Calculated properties

compound & system & functional & TS bond length of the new H-C bond [Å] & TS bond length of the new Zn-O bond [Å] & saddle-point distance R(O···H) of the bond broken in the reaction [Å] & saddle-point distance R(Zn···C) of the bond broken in the reaction [Å] & lower limit for the imaginary reaction-coordinate frequency of the activated complex [cm⁻¹] \\
\hline
α-cristobalite SiO2(101) with 4.9 single silanols per nm² & reaction O-H* + ZnMe2 → O-ZnMe* + CH4 (first ligand exchange), 1.63 nm² cell & r²SCAN+rVV10 & 1.42 & 2.22 & 1.23 & 2.11 & 1112 \\